First-principles data

formula; space group; method; result
BaCu; P63/mmc; r2SCAN+rVV10; "density 4.79 g/cm³; energy above competing phases -14 meV/atom; cohesive energy 3.20 eV/atom; states at Fermi level 0.51 per eV per atom"
BaMgO2; P3121; r2SCAN meta-GGA; volume 17.0 Å³/atom
Eu2Si; Pnma, No. 62; r2SCAN meta-GGA; "shear modulus 16 GPa; Young's modulus 41 GPa"
Cu2BiNaO4; P4/nmm, No. 129; r2SCAN meta-GGA; formation energy -1.05 eV/atom